Simulation summary

InSe, nanosheet
functional: DFT (LDA)
average in-plane Young's modulus Y<sub>2D</sub>: 54.03 N/m

ordered In<sub>0.5</sub>Ga<sub>0.5</sub>S, nanosheet
functional: DFT-PBEsol
average in-plane Young's modulus Y<sub>2D</sub>: 67.34 N/m

SnSSe, sheet
functional: rev-vdW-DF2
average in-plane Young's modulus Y<sub>2D</sub>: 60.95 N/m

MoTe<sub>2</sub>, nanosheet
functional: DFT-PBE
average in-plane Young's modulus Y<sub>2D</sub>: 78.61 N/m

CuBr, sheet
functional: PET-OMat-S (machine-learned potential)
average in-plane Young's modulus Y<sub>2D</sub>: 23.34 N/m

SiSe<sub>2</sub>, nanosheet
functional: DFT-PBE
average in-plane Young's modulus Y<sub>2D</sub>: 88.09 N/m

GeSc2Se2Te2, sheet
functional: rVV10
average in-plane Young's modulus Y<sub>2D</sub>: 84.62 N/m

PtS<sub>2</sub>, nanosheet
functional: DFT-PBE
average in-plane Young's modulus Y<sub>2D</sub>: 79.86 N/m

PtSe<sub>2</sub>, nanosheet
functional: DFT-PBE
remark: doubtful: the result may have an error that comes from the set-up or the analysis
average in-plane Young's modulus Y<sub>2D</sub>: 53.59 N/m

PtSSe, sheet
functional: PET-MAD-S 1.6 (machine-learned potential)
average in-plane Young's modulus Y<sub>2D</sub>: 64.81 N/m

Sc<sub>2</sub>SeTe<sub>2</sub>, nanosheet
functional: PET-MAD-S 1.6 (machine-learned potential)
average in-plane Young's modulus Y<sub>2D</sub>: 73.19 N/m

GaS, nanosheet
functional: DFT (LDA)
average in-plane Young's modulus Y<sub>2D</sub>: 86.54 N/m